{"formula": "intermetallic SrHg2Ga2", "sg": "I4/mmm", "xc": "r2SCAN+rVV10", "density of electronic states g(E) within roughly 0.2 eV on either side of the Fermi level [states/eV per atom]": 0.344}
{"formula": "gallium oxide", "sg": "R3m", "xc": "DFT (PBEsol)", "lowest Γ-point phonon frequency excluding acoustic modes (imaginary reported as negative) [cm-1]": 125.7, "orientation-averaged phonon thermal conductivity at 300 K [W/(m·K)]": 7.572, "basal-plane (⊥ c) lattice thermal conductivity at T = 300 K [W/(m·K)]": 7.599, "phonon thermal conductivity along the c-axis at 300 K [W/(m·K)]": 7.519, "lattice thermal conductivity (κ_xx + κ_yy + κ_zz)/3 at 300 K with one isotope per element [W/(m·K)]": 7.609, "observed": "Ga2O3 (β, C2/m): thermal conductivity = 21 W/(m K), thermal conductivity = 0.2 W/(cm K)"}
{"formula": "NaGeO6I", "sg": "P312", "case": "under biaxial strain of -3% in the (0001) plane, other dimensions fixed", "xc": "DFT (PBEsol)", "strain-induced change in total energy [meV atom⁻¹]": 24.16, "half-trace of the in-plane stress tensor (compression negative) [GPa]": -10.75}
{"formula": "CaMgY4O8", "sg": "Amm2", "xc": "MACE-MPA-0+D3(BJ) (machine-learned potential)", "frequency of the highest optical mode at Γ in the computed cell [cm-1]": 598.3}
{"formula": "intermetallic Ti4AuZn", "sg": "P4/mmm", "xc": "hybrid DFT (HSE06)", "remark": "doubtful: it includes the strain energy of another functional's geometry", "E_f [eV/atom]": -0.26}
{"formula": "YSc2In3Se6 (yttrium scandium indium selenide)", "sg": "C2/m", "xc": "DFT (PBEsol)", "remark": "doubtful: it relaxed to a cell whose proportions differ from the given one's by over 8%", "Hill shear modulus [GPa]": 27.00, "VRH Young's modulus [GPa]": 67.68, "frequency of the highest optical mode at Γ in the computed cell [cm-1]": 250.0, "mixing energy relative to ScInSe2 and YInSe2 in the R-3m structure [meV atom⁻¹]": 4.688, "ν (Hill average)": 0.253, "polycrystalline longitudinal sound velocity [km/s]": 3.863}
{"formula": "In2Al3As3Bi2", "sg": "Imm2", "xc": "DFT (r2SCAN)", "lowest Γ-point phonon frequency excluding acoustic modes (imaginary reported as negative) [cm-1]": 24.88, "orientation-averaged phonon thermal conductivity at 300 K [W/(m·K)]": 6.110, "lattice thermal conductivity (κ_xx + κ_yy + κ_zz)/3 at 300 K with one isotope per element [W/(m·K)]": 6.112}
{"formula": "C2SbO3", "sg": "C2/m", "xc": "r2SCAN+D4", "remark": "doubtful: it includes the strain energy of another functional's geometry", "E_f [eV/atom]": -0.94}